Computed values

amorphous InGaZnO4 (a-InGaZnO4), Zn atom (bonded to 4 O; 2.91 Å from the defect) at an O vacancy (charge +2; the missing O was bonded to 2 Ga and 1 Zn; nearest metals Zn at 1.8 Å, Ga at 2.2 Å, Ga at 2.3 Å, Zn at 2.9 Å and Zn at 3.4 Å)
functional: HSE06 on r²SCAN geometries
remark: such values missed their lab check; a learned potential made the glass
⁶⁷Zn quadrupolar coupling constant C_Q: -21.1 MHz